formula  symmetry  system  theory  strain energy per atom [meV atom⁻¹]  average in-plane stress (tensile positive) [GPa]
elemental rhodium  P63/mmc  -1% biaxial strain in the (0001) plane  PET-OMat-S (machine-learned potential)  4.416  -5.177